scandium pyrogermanate [P2_1/c] was studied in DFT (r2SCAN), where its average volume per atom equals 12.4 Å^3/atom.
GdNi2Sn [Fm-3m] was studied in DFT (r2SCAN), where its average volume per atom equals 17.0 Å^3/atom.
Within HSEsol, calcium indate [Fd-3m] is found to have an average volume per atom of 13.9 Å^3/atom.
InAsS4 [I-4] was studied in HSE06+D3, where its average volume per atom equals 24.3 Å^3/atom.